Ni$_{2}$AcGe [R$\bar{3}$m] was studied in r2SCAN, where its logarithmic moment ω$_{log}$ of the Eliashberg spectral function at the r2SCAN level equals 12.3 meV and its λ⟨ω²⟩ (r2SCAN) equals 77 meV².